When an In atom (bonded to 5 O and 1 H; to 6 O without the defect; 2.03 Å from the defect) at an O vacancy holding one H (charge +1; as H on metal; the missing O was bonded to 2 In and 1 Ga; nearest metals In at 2.1 Å, In at 2.3 Å, Ga at 2.7 Å, Zn at 3.0 Å and Ga at 3.2 Å) in non-crystalline In–Ga–Zn oxide with [In]:[Ga]:[Zn] = 2:1:3 is calculated with r²SCAN (remark: not checked against measurements; a learned potential made the glass; includes a lasting rearrangement of the glass; without the cell's charged background, about 0.2 eV higher per unit of positive charge; with the core hole its sign may differ), the ΔEB(In 1s, initial state) with respect to the pristine-film In average is 0.22 eV and the ΔEB(In 1s, initial state) with respect to the same site in the defect-free cell is 0.29 eV.
We ran r²SCAN on an In atom (bonded to 6 O; 3.44 Å from the defect) at an O vacancy holding two H (charge +2; as one H on metal and a hydroxyl; the missing O was bonded to 2 In and 1 Ga; nearest metals In at 2.0 Å, In at 2.1 Å, Ga at 2.8 Å, Ga at 3.0 Å and Ga at 3.4 Å) in non-crystalline In–Ga–Zn oxide with [In]:[Ga]:[Zn] = 3:2:1 (remark: not checked against measurements; a learned potential made the glass; without the cell's charged background, about 0.2 eV higher per unit of positive charge; with the core hole its sign may differ) and found that its ΔEB(In 1s, initial state) with respect to the pristine-film In average is -0.18 eV and its ΔEB(In 1s, initial state) with respect to the same site in the defect-free cell is -0.06 eV.